## kesterite Cu2ZnSnSe4 (No. 82), neutral point defect Cu(Sn), 32-site supercell
GGA-PBE results
mean outward shift of the defect site's first shell of neighbours: -0.178 Å
largest shift of a host atom: 0.183 Å

## rock-salt MgSe(001) surface (No. 225), 5.4 Å thick film
GGA-PBEsol results
surface energy: 0.35 J/m²

## strontium aluminum silicide (SrAl2Si2) (No. 164), (11-20) face, 10.4 Å thick film
PET-OMAD-S (machine-learned potential) results
surface energy: 0.91 J/m²

## Si3Ge2Sn(11-20) surface (No. 156), H-passivated thin film, t = 8.1 Å
revTPSS results
theoretical smallest direct gap: 1.188 eV

## LuFeNiB2C (No. 119)
PET-OMat-S (machine-learned potential) results
volume: 10.7 Å³ per atom

## tungsten boride (WB4) (No. 71), neutral point defect Va(W), (001)-oriented, in-plane biaxial strain of +1.5%, supercell size 40 atoms
GGA-PBEsol results
density of states within about 0.4 eV of the Fermi level: 0.191 states/eV per atom

## ScAgGe (P-62m), (10-10) surface, 9.8 Å film
GGA-PBEsol results
density of states within about 0.2 eV of the Fermi level: 0.609 states/eV per atom

## SnC (P3m1), (11-20) surface, 3.5 Å film
GGA-PBEsol results
mean distance to the nearest neighbour: 1.845 Å
distance between the film's outermost nuclei: 2.573 Å
shortest distance between two atoms: 1.274 Å